zinc-blende GaN (#216) was studied in LDA, where its computed widest gap near the Fermi level equals 1.816 eV and its computed gap between filled and empty levels equals 1.816 eV. Measurements on it find a band gap of 3.27 eV (zinc-blende, approximate value).
Within PBEsol, TaNbO5 (#6) is found to have a computed widest gap near the Fermi level of 1.707 eV and a computed gap between filled and empty levels of 1.707 eV.
Within revPBE, ordered AlP0.5As0.5 (#160) (under +1.2% of biaxial strain in the (0001) plane ({111} on the underlying cubic axes)) is found to have a computed widest gap near the Fermi level of 1.499 eV and a computed gap between filled and empty levels of 1.499 eV.
Within PBEsol, W substituting for Ta in Ta2O5 (Cmmm) (1 in 8) is found to have a computed widest gap near the Fermi level of 1.787 eV and a computed gap between filled and empty levels of 0.000 eV. In experiments on undoped Ta2O5 (phase not stated), the band gap is 3.85 eV (crystalline).